DFT results

MgCdZn2S4 (P3m1), neutral S vacancy (next to 1 Cd and 3 Zn), 32-atom cell by HSE06@PBE => computed widest gap near the Fermi level 2.164 eV, computed gap between filled and empty levels 2.164 eV
ZnTe (F4̄3m, cubic), cadmium incorporated on the zinc sublattice, 1-in-16 replacement by vdW-DF-cx => computed widest gap near the Fermi level 1.437 eV, computed gap between filled and empty levels 1.437 eV [experiment: undoped ZnTe (cubic, F-43m): band gap = 2.26 eV (300 K)]
Al₅InP₆ (P1, triclinic), gallium incorporated on the aluminum sublattice (site 1 of 5), 1-in-10 replacement by HSE06@PBE => computed widest gap near the Fermi level 2.385 eV, computed gap between filled and empty levels 2.385 eV
Bi2InSbS2Te4, sheet by PBEsol0 => computed widest gap near the Fermi level 1.905 eV, computed gap between filled and empty levels 1.905 eV